DFT results

Ti3In in Pm-3m, #221
functional: r2SCAN+SOC
formation energy per atom: -0.18 eV/atom

TaMo5 in P-3m1, #164
functional: PBEsol
volume per atom: 15.7 A^3/atom

K3B6O10Br in R3m, #160, sodium substitutional on potassium, 1 in 6
functional: HSE06
lattice constant a: 10.08 Å
cell parameter along the c axis: 8.950 Å
mean dopant–neighbour distance over the 6 closest atoms: 2.747 Å
ΔV/V (per-atom volumes): -1.218 %

Mg6MnGa2, (10-10) film, about 14 Å thick (on the ordered crystal's own axes), with Al for the outermost Ga
functional: BEEF-vdW
workfunction: 4.04 eV

Ag6InSb in P4/mmm, #123
functional: HISS
density of states within about 0.4 eV of the Fermi energy: 0.220 states/eV per atom

TlBr in P63/mmc
functional: PET-OMAD-S (machine-learned potential)
formation energy per atom: -0.86 eV/atom
experimental value: TlBr (Pm-3m): formation enthalpy -41.9 kcal/mol (298 K)

Sn2Ge2Se3Te in Pm, #6
functional: TASK
theoretical largest spacing between adjacent energy levels near the Fermi level: 1.271 eV
theoretical HOMO-LUMO gap: 1.271 eV

Ba2MnO3 in C2/c, #15, rubidium substitutional on barium (site 2 of 2), 1 in 8
functional: HISS
remark: not the ground state; doubtful
theoretical largest spacing between adjacent energy levels near the Fermi level: 2.569 eV

LiNbO3-type zinc tin trioxide in R3c, #161, vanadium substitutional on tin, 1 in 8
functional: HSE06
remark: doubtful
theoretical largest spacing between adjacent energy levels near the Fermi level: 2.694 eV
experimental value: undoped ZnSnO3 (R3c): band gap 3.4 eV

Hf2Ru6C in Fm-3m, #225
functional: r²SCAN
formation energy per atom: -0.40 eV/atom

Ni5ZnP in P4/mmm, Te substituting for P, 1 in 4
functional: SevenNet-l3i5 (machine-learned potential)
ΔE_sub: 2.37 eV

beta-lithium iron(II) phosphate, gallium substitutional on iron, 1 in 4
functional: HSE06
theoretical HOMO-LUMO gap: 0.497 eV
net spin magnetic moment per cell: 11 μ_B
maximum local spin moment: 3.422 μ_B

Ti4InBiN2 in P-6m2, #187, neutral antisite bismuth on the titanium sublattice (site 2 of 2), 32-atom cell, from the pure elements
functional: mBEEF
remark: doubtful: it includes the strain energy of another functional's geometry
formation energy: 4.65 eV

Ru3NiAl6 in Amm2, #38
functional: r²SCAN
density of states within about 0.4 eV of the Fermi energy: 0.315 states/eV per atom

Ge2SnF8 in C2/m, O substituting for F (site 3 of 3), 1 in 24
functional: r2SCAN+rVV10
lattice constant a: 9.309 Å
b-axis length: 7.067 Å
cell parameter along the c axis: 5.011 Å
mean dopant–neighbour distance over the 2 closest atoms: 1.860 Å
ΔV/V (per-atom volumes): -3.861 %

(100) Na3H2I surface in Immm, #71, 8.6 Å film
functional: rSCAN
theoretical energy gap: 4.03 eV

Ta3V2C5 in I4/mmm, #139
functional: PBEsol
formation energy per atom: -0.57 eV/atom

Ag2CuTaTe4 in P-42m
functional: LDA
formation energy per atom: -0.18 eV/atom

SnGe4Si in P1, #1, arsenic substitutional on tin (next to 2 Ge and 2 Si), 1 in 4
functional: HSE06
density of states within about 0.4 eV of the Fermi energy: 0.142 states/eV per atom

CdIn2GeAs4 in I-42m, (100) surface, 12.0 Å film
functional: PBEsol+D3
workfunction: 3.83 eV

Ir3CoCu2Al6 in Pmm2, Pd substituting for Cu (14-fold site), 1 in 8
functional: PBEsol
ΔE_sub: -1.33 eV

D022 niobium trialuminide
functional: vdW-DF3-opt1
density of states within about 0.4 eV of the Fermi energy: 0.175 states/eV per atom

Ga2AlSb3 in Cm, #8, neutral vacancy on the antimony sublattice (next to 2 Al and 2 Ga), 36-atom cell, from the pure elements
functional: HSE06
remark: doubtful: it includes the strain energy of another functional's geometry
formation energy: 3.71 eV

(100) NaLiZnO2 surface in C2/m, #12, 21.1 Å film
functional: LDA
electron affinity (EA): 2.55 eV

Cs2MgPb in Cmcm, #63, neutral vacancy on the lead sublattice, 32-atom cell
functional: r²SCAN
average displacement of first-nearest-neighbor atoms away from the defect site: -0.009 Å
largest atomic shift in the host crystal: 0.169 Å

B20 PtAl in P213, Ir substituting for Pt, 1 in 16
functional: optB86b-vdW
density of states within about 0.4 eV of the Fermi energy: 0.290 states/eV per atom

TaMo2MnRu2 in I4/mmm
functional: r²SCAN
density: 11.98 g/cm^3
⟨d_NN⟩: 2.621 Å
lattice constant a: 4.162 Å
cell parameter along the c axis: 20.17 Å
mean separation ⟨d⟩ between tantalum and its 14 closest neighbors: 2.803 Å
mean separation ⟨d⟩ between molybdenum and its 14 closest neighbors: 2.876 Å

alpha-mercury(II) sulfide, carbon substitutional on sulfur, 1 in 12
functional: MACE-MPA-0 (machine-learned potential)
remark: doubtful: it includes the strain energy of another functional's geometry
ΔE_sub: 4.87 eV

BaCuSi in P-6m2, #187, manganese substitutional on copper, 1 in 12
functional: PBEsol
density of states within about 0.4 eV of the Fermi energy: 0.713 states/eV per atom
spin polarization near the Fermi level: 3.69 %
net spin magnetic moment per cell: 3.8 μ_B
maximum local spin moment: 3.309 μ_B

La2VPt3Si4 in P-4m2, neutral Si-on-Pt antisite (5-fold site), 30-atom cell
functional: r²SCAN
average displacement of first-nearest-neighbor atoms away from the defect site: 0.030 Å
largest atomic shift in the host crystal: 0.113 Å

MnCo2Zn in Fm-3m, #225
functional: WC
magnetization M: 0.82 μB/atom

Sc6Zn5Sn in Cmmm, #65
functional: r²SCAN
formation energy per atom: -0.47 eV/atom